| Crystal | Space group | System | Theory | Remark | Result |
|---|---|---|---|---|---|
| orthorhombic Cr4WNb | #51 | - | PET-OMat-S (machine-learned potential) | - | VRH shear modulus G 57.70 GPa; isotropic Young's modulus in the Voigt–Reuss–Hill (VRH) scheme 159.7 GPa; isotropic Poisson ratio (VRH) 0.384; isotropic aggregate V_P 5.553 km/s; shear sound speed (polycrystalline) 2.413 km/s; Debye temperature (elastic) 340.5 K |
| Co3Fe | Pmmn | - | SevenNet-l3i5 (machine-learned potential) | - | compression modulus 174 GPa |
| tetragonal WMnBa2O6 | #139 | - | r2SCAN | not the ground state; doubtful: it includes the strain energy of another functional's geometry | formation energy per atom -2.82 eV/atom |
| Cd2Hg5S7 | R3m | - | HSE06 | - | calculated band gap 0.76 eV |
| AlGa3P2As2 | R3m | - | B3LYP | - | calculated band gap 2.29 eV |
| trigonal Ag3Co6Ru | #156 | +1.2% [1-100] uniaxial strain | r2SCAN | - | D(E) averaged from about 0.2 eV below to about 0.2 eV above E_F 0.713 states/eV per atom; spin polarization near the Fermi level -39.22 %; highest spin magnetic moment among all atomic sites 1.936 Bohr magnetons |
| tetragonal PdNi5 | #123 | - | HSE06 | - | calculated band gap 0.00 eV |
| orthorhombic KRbC2O2 | #63 | -3% [010] uniaxial strain | PBEsol | doubtful | harmonic average of the effective mass of holes over crystal directions 2.282 mₑ |